An O atom (bonded to 1 In, 1 Ga and 1 Zn; 3.80 Å from the defect) at an O vacancy holding two H (charge 0; as two H on metals; the missing O was bonded to 2 In and 1 Zn; nearest metals In at 2.0 Å, In at 2.1 Å, Zn at 2.2 Å, Ga at 2.9 Å and Zn at 3.3 Å) in InGaZnO4 (amorphous, quench rate = 3 K/ps) was studied in r²SCAN (remark: not checked against measurements; a learned potential made the glass; with the core hole its sign may differ), where its O 1s binding energy shift in the initial-state approximation, relative to the O mean in the pristine film equals -0.52 eV and its initial-state oxygen 1s core-electron binding energy minus that of the same atom without the defect equals -0.18 eV.